When tetragonal ZnCd₂SeTe₂(100) surface (space group I4̄m2) (film thickness 11.0 Å) is calculated with r2SCAN, the ionisation energy is 5.50 eV. When the (010) surface of MgAgInSe3 (space group Cm) (4.2 Å film) is calculated with r2SCAN, the ionisation energy is 5.89 eV. We ran PBEsol on trigonal Ba₂SeH₂(101̄1) surface (space group P3̄m1) (film thickness 17.3 Å) and found that its ionisation energy is 2.82 eV. We ran vdW-DF3-opt2 on a two-dimensional crystal of germanium telluride and found that its ionisation energy is 4.84 eV. We ran LDA on monoclinic HfTlS₂Cl(001) surface (space group P2₁/m) (film thickness 8.4 Å) and found that its ionisation energy is 6.26 eV. We ran HISS+SOC on rhombohedral GaCdSbSe(112̄0) surface (space group R3m) (film thickness 19.4 Å) and found that its ionisation energy is 5.33 eV. When a sheet of Ge2PtSe2Te2 is calculated with LDA, the ionisation energy is 5.69 eV. We ran rev-vdW-DF2 on rhombohedral LaK₃Br₆(112̄0) surface (space group R3̄) (film thickness 12.4 Å) and found that its ionisation energy is 6.22 eV.